With r2SCAN-L, we obtain for MgPt2Si2 (Cmcm) (remark: doubtful: it includes the strain energy of another functional's geometry) a formation energy from the elements of -0.59 eV/atom.
With HSE06, we obtain for YZnIn (Imm2) (remark: doubtful: it includes the strain energy of another functional's geometry) a formation energy from the elements of -0.54 eV/atom.
With optB88-vdW, we obtain for YNa<sub>2</sub>SbO<sub>4</sub> (P2/m) (remark: doubtful: it includes the strain energy of another functional's geometry) a formation energy from the elements of -2.31 eV/atom.
With r2SCAN+D3(BJ), we obtain for C12H16Cl2CuN4O2 (P-1) a formation energy from the elements of -0.24 eV/atom.
With PBEsol, we obtain for La6SiPb2 (Amm2) a formation energy from the elements of -0.53 eV/atom.
Calculations on Ni<sub>2</sub>RhNb (P4/mmm) with PBEsol yield a formation energy from the elements of -0.39 eV/atom.
With r2SCAN, we obtain for In<sub>3</sub>Se (Imm2) a formation energy from the elements of -0.25 eV/atom.
With r2SCAN+rVV10, we obtain for PtWS<sub>4</sub> (P-3m1) a formation energy from the elements of -0.54 eV/atom.
With PET-OMat-S (machine-learned potential), we obtain for Eu2CuAu3Pb4 (C222) (remark: doubtful: it relaxed to a cell whose proportions differ from the given one's by over 8%) a formation energy from the elements of -0.23 eV/atom.
With MACE-MPA-0 (machine-learned potential), we obtain for Sn4C2AsSe (P-6m2) a formation energy from the elements of 0.62 eV/atom.
With HSE06, we obtain for HfScP<sub>2</sub> (P4/mmm) (remark: doubtful: it includes the strain energy of another functional's geometry) a formation energy from the elements of -1.57 eV/atom.
With SevenNet-l3i5 (machine-learned potential), we obtain for Ag<sub>4</sub>Ni<sub>5</sub> (I4/m) a formation energy from the elements of 0.26 eV/atom.
With r2SCAN, we obtain for CrTeBr (C2/m) (remark: doubtful: it includes the strain energy of another functional's geometry) a formation energy from the elements of -0.81 eV/atom.
Calculations on Cu<sub>6</sub>PdGe (P-6m2) with RPA@r2SCAN yield a formation energy from the elements of -0.08 eV/atom.
With HSE06, we obtain for Cu<sub>3</sub>Ta (P-6m2) a formation energy from the elements of 0.20 eV/atom.
With SevenNet-0 (machine-learned potential), we obtain for AsS2 (R-3m) (remark: doubtful: it includes the strain energy of another functional's geometry) a formation energy from the elements of 0.03 eV/atom.